Simulation summary

c-SrTiO3:Y (Pm-3m) with Y_Sr on 12.5% of Sr sites, 2.1×10²¹ cm⁻³, neutral dopants on a regular lattice, r2SCAN cell of the dopant-free crystal, SOC off / TASK on r2SCAN geometries (remark: the same calculation in HSE06 missed its lab check; forms that distort the whole host were lower) / computed change in E_g with doping (host-like valence edge to host-like conduction edge) 0.234 eV
BAs (F-43m) with 3.12% of the B atoms replaced by Sn (1.1×10²¹ cm⁻³), neutral dopants on a regular lattice, r2SCAN cell of the dopant-free crystal, SOC off / LAK on r2SCAN geometries (remark: the same calculation in HSE06 missed its lab check) / computed change in E_g with doping (host-like valence edge to host-like conduction edge) -0.128 eV
InAlP2 (P-4m2) containing 1.4×10²¹ Cd atoms/cm³ in place of 12.5% of the In atoms, neutral dopants arranged periodically in an ordered alloy, fixed undoped r2SCAN cell, without spin-orbit interaction / DFT (r2SCAN) (remark: the same calculation in HSE06 missed its lab check) / computed change in E_g with doping (host-like valence edge to host-like conduction edge) -0.040 eV
Y-doped InGaZnO4 (R3m, 6.25% of In sites, 7.7×10²⁰ cm⁻³), Ga/Zn layer-ordered crystal, periodic neutral dopants, pristine r2SCAN cell, no SOC / DFT (r2SCAN) (remark: the same calculation in HSE06 missed its lab check) / computed change in E_g with doping (host-like valence edge to host-like conduction edge) 0.080 eV
Te-site-doped ZnTe (F-43m) with 2.8×10²⁰ P atoms per cm³ (1.56% of that sublattice), neutral dopants in a periodic supercell, lattice constants fixed at the undoped r2SCAN+rVV10 values, without SOC / LAK on r2SCAN geometries (remark: the same calculation in HSE06 missed its lab check) / computed change in E_g with doping (host-like valence edge to host-like conduction edge) -0.023 eV
Ga-site-doped GaSb (F-43m) with 5.5×10²⁰ Tl atoms per cm³ (3.12% of that sublattice), neutral dopants in a periodic supercell, lattice constants fixed at the undoped r2SCAN+rVV10 values, without SOC / DFT (r2SCAN) (remark: the same calculation in HSE06 missed its lab check) / computed change in E_g with doping (host-like valence edge to host-like conduction edge) -0.025 eV
c-ZnS:Br (F-43m) with Br_S on 6.25% of S sites, 1.6×10²¹ cm⁻³, neutral dopants on a regular lattice, r2SCAN cell of the dopant-free crystal, SOC off / DFT (r2SCAN) (remark: the same calculation in HSE06 missed its lab check) / computed change in E_g with doping (host-like valence edge to host-like conduction edge) -0.010 eV
InGaZnO4 (R3m) with Lu on 6.25% of the Ga sites (7.7×10²⁰ cm⁻³), crystal with Ga and Zn in separate layers, periodic array of neutral dopants, at the undoped r2SCAN lattice, no spin-orbit coupling / DFT (r2SCAN) (remark: the same calculation in HSE06 missed its lab check) / computed change in E_g with doping (host-like valence edge to host-like conduction edge) 0.062 eV
P-site-doped BP (F-43m) with 6.7×10²⁰ C atoms per cm³ (1.56% of that sublattice), neutral dopants on a regular lattice, r2SCAN cell of the dopant-free crystal, SOC off / LAK on r2SCAN geometries (remark: the same calculation in HSE06 missed its lab check) / computed change in E_g with doping (host-like valence edge to host-like conduction edge) -0.018 eV
2H-MoS2 (P63/mmc) substitutionally doped with chlorine to 7.7×10²⁰ cm⁻³ (2.08% of the sulfur sites), bulk layered crystal, periodic neutral dopants, undoped r2SCAN+rVV10 lattice, site symmetry m, no SOC / HSE06 on r2SCAN+rVV10 geometries (remark: not checked against measurements; another form is close in energy, and other methods may prefer it; other states lie between the host-like edges) / computed change in E_g with doping (host-like valence edge to host-like conduction edge) -0.013 eV / computed minimum filled-to-empty band gap E_gap of the doped material across the Brillouin-zone sampling points 0.832 eV
InAlP2 (P-4m2) containing 1.4×10²¹ Mg atoms/cm³ in place of 12.5% of the Al atoms, neutral dopants arranged periodically in an ordered alloy, fixed undoped r2SCAN cell, without spin-orbit interaction / HSE06 on r2SCAN geometries (remark: this method missed its lab check) / computed change in E_g with doping (host-like valence edge to host-like conduction edge) -0.013 eV
Zn-site-doped ZnSe (F-43m) with 3.4×10²⁰ Li atoms per cm³ (1.56% of that sublattice), neutral dopants on a regular lattice, r2SCAN cell of the dopant-free crystal, SOC off / LAK on r2SCAN geometries (remark: the same calculation in HSE06 missed its lab check) / computed change in E_g with doping (host-like valence edge to host-like conduction edge) 0.013 eV
germanium-doped cubic SrTiO3 (space group Pm-3m), 3.7% Ti-site substitution, 6.2×10²⁰ cm⁻³, neutral dopants on a regular lattice, r2SCAN cell of the dopant-free crystal, SOC off / DFT (r2SCAN) (remark: the same calculation in HSE06 missed its lab check) / computed change in E_g with doping (host-like valence edge to host-like conduction edge) 0.015 eV
Se-site-doped ZnSe (F-43m) with 3.4×10²⁰ Cl atoms per cm³ (1.56% of that sublattice), neutral dopants on a regular lattice, r2SCAN cell of the dopant-free crystal, SOC off / DFT (r2SCAN) (remark: the same calculation in HSE06 missed its lab check) / computed change in E_g with doping (host-like valence edge to host-like conduction edge) -0.029 eV
orthorhombic Pmc2₁ MgZnO2 with Hf at 1.3×10²¹ cm⁻³ on 6.25% of Mg sites, neutral dopants arranged periodically in an ordered alloy, fixed undoped r2SCAN cell, without spin-orbit interaction / DFT (r2SCAN) (remark: the same calculation in HSE06 missed its lab check) / computed change in E_g with doping (host-like valence edge to host-like conduction edge) -0.078 eV
c-BN:C (F-43m) with C_N on 6.25% of N sites, 5.3×10²¹ cm⁻³, neutral dopants on a regular lattice, r2SCAN cell of the dopant-free crystal, SOC off / DFT (r2SCAN) (remark: the same calculation in HSE06 missed its lab check) / computed change in E_g with doping (host-like valence edge to host-like conduction edge) -0.334 eV
Cd-site-doped CdTe (F-43m) with 9.0×10²⁰ Na atoms per cm³ (6.25% of that sublattice), neutral dopants in a periodic supercell, lattice constants fixed at the undoped r2SCAN+rVV10 values, without SOC / LAK on r2SCAN geometries (remark: the same calculation in HSE06 missed its lab check) / computed change in E_g with doping (host-like valence edge to host-like conduction edge) 0.117 eV
GaAlAs2 (space group P-4m2) in which Zn replaces 3.12% of the Ga atoms (3.4×10²⁰ cm⁻³), neutral dopants arranged periodically in an ordered alloy, fixed undoped r2SCAN cell, without spin-orbit interaction / TASK on r2SCAN geometries (remark: the same calculation in HSE06 missed its lab check) / computed change in E_g with doping (host-like valence edge to host-like conduction edge) -0.018 eV
Si3Ge (P-4m2) with N on 0.694% of the Si sites (2.5×10²⁰ cm⁻³), ordered alloy, periodic array of neutral dopants, site beside 4 Si, at the undoped r2SCAN lattice, site symmetry m, no spin-orbit coupling / DFT (r2SCAN) (remark: not checked against measurements) / computed change in E_g with doping (host-like valence edge to host-like conduction edge) 0.016 eV
orthorhombic Pmc2₁ MgZnO2 with Mo at 1.3×10²¹ cm⁻³ on 6.25% of Zn sites, ordered alloy, periodic array of neutral dopants, at the undoped r2SCAN lattice, site symmetry 1, no spin-orbit coupling / DFT (r2SCAN) (remark: the same calculation in HSE06 missed its lab check; another form is close in energy, and other methods may prefer it; dopant states pin the Fermi level, so the carrier count is an estimate) / computed change in E_g with doping (host-like valence edge to host-like conduction edge) -0.108 eV
2H-WSe2 (P63/mmc) substitutionally doped with titanium to 6.7×10²⁰ cm⁻³ (4.17% of the tungsten sites), layered crystal in bulk form, neutral dopant superlattice, r2SCAN+rVV10 cell parameters of the undoped host, SOC excluded / r2SCAN on r2SCAN+rVV10 geometries (remark: the same calculation in HSE06 missed its lab check) / computed change in E_g with doping (host-like valence edge to host-like conduction edge) -0.095 eV
In-site-doped InP (F-43m) with 6.1×10²⁰ Hg atoms per cm³ (3.12% of that sublattice), neutral dopants in a periodic supercell, lattice constants fixed at the undoped r2SCAN+rVV10 values, without SOC / DFT (r2SCAN) (remark: the same calculation in HSE06 missed its lab check) / computed change in E_g with doping (host-like valence edge to host-like conduction edge) -0.081 eV
Zn2SnO4 (P4122) with Ti replacing 6.25% of the Zn atoms, i.e. 1.5×10²¹ Ti atoms per cm³, charge-neutral periodic doping, site bonded to 6 oxygen atoms, cell fixed to the undoped r2SCAN lattice, dopant site symmetry 2, no spin-orbit interaction / LAK on r2SCAN geometries (remark: the same calculation in HSE06 missed its lab check) / computed change in E_g with doping (host-like valence edge to host-like conduction edge) 0.092 eV
GaAlAs2 (P-4m2) with Cd on 6.25% of the Al sites (6.8×10²⁰ cm⁻³), ordered alloy, periodic array of neutral dopants, at the undoped r2SCAN lattice, no spin-orbit coupling / TASK on r2SCAN geometries (remark: the same calculation in HSE06 missed its lab check) / computed change in E_g with doping (host-like valence edge to host-like conduction edge) -0.090 eV
Ge (Fd-3m) with Mg on 1.56% of the Ge sites (6.8×10²⁰ cm⁻³), periodic array of neutral dopants, at the undoped r2SCAN lattice, no spin-orbit coupling, conduction band edge taken at L / LAK on r2SCAN geometries (remark: the same calculation in HSE06 missed its lab check) / computed change in E_g with doping (host-like valence edge to host-like conduction edge) -0.150 eV
BAs (F-43m) with Te on 1.56% of the As sites (5.7×10²⁰ cm⁻³), periodic array of neutral dopants, at the undoped r2SCAN lattice, no spin-orbit coupling / TASK on r2SCAN geometries (remark: the same calculation in HSE06 missed its lab check) / computed change in E_g with doping (host-like valence edge to host-like conduction edge) -0.036 eV
In-site-doped InAs (F-43m) with 5.6×10²⁰ Sc atoms per cm³ (3.12% of that sublattice), neutral dopants in a periodic supercell, lattice constants fixed at the undoped r2SCAN+rVV10 values, without SOC / LAK on r2SCAN geometries (remark: the same calculation in HSE06 missed its lab check) / computed change in E_g with doping (host-like valence edge to host-like conduction edge) 0.156 eV
P-site-doped GaP (F-43m) with 3.9×10²⁰ Si atoms per cm³ (1.56% of that sublattice), neutral dopants on a regular lattice, r2SCAN cell of the dopant-free crystal, SOC off / LAK on r2SCAN geometries (remark: the same calculation in HSE06 missed its lab check) / computed change in E_g with doping (host-like valence edge to host-like conduction edge) -0.104 eV
Ga-site-doped GaAs (F-43m) with 6.9×10²⁰ Ca atoms per cm³ (3.12% of that sublattice), neutral dopants on a regular lattice, r2SCAN cell of the dopant-free crystal, SOC off / HSE06 on r2SCAN geometries (remark: this method missed its lab check) / computed change in E_g with doping (host-like valence edge to host-like conduction edge) -0.028 eV
InGaZnO4:Se (R3m, 11.1% substitution on the Ga site, [Se] = 1.4×10²¹ cm⁻³), layered Ga/Zn ordering, periodically repeated neutral impurities of C_s symmetry, r2SCAN lattice of the pure host crystal, spin-orbit coupling not included / LAK on r2SCAN geometries (remark: not checked against measurements; another form is close in energy, and other methods may prefer it; other states lie between the host-like edges) / computed change in E_g with doping (host-like valence edge to host-like conduction edge) 0.384 eV
InAlP2 (space group P-4m2) in which Mg replaces 3.12% of the Al atoms (3.4×10²⁰ cm⁻³), neutral dopants arranged periodically in an ordered alloy, fixed undoped r2SCAN cell, without spin-orbit interaction / TASK on r2SCAN geometries (remark: the same calculation in HSE06 missed its lab check; the band edge that is followed isn't the host's outermost in this method) / computed change in E_g with doping (host-like valence edge to host-like conduction edge) -0.014 eV
β-Ga2O3 (C2/m) with Y on 8.33% of the Ga sites (3.2×10²¹ cm⁻³), periodic array of neutral dopants, site beside 6 O, at the undoped r2SCAN lattice, no spin-orbit coupling / TASK on r2SCAN geometries (remark: the same calculation in HSE06 missed its lab check) / computed change in E_g with doping (host-like valence edge to host-like conduction edge) 0.320 eV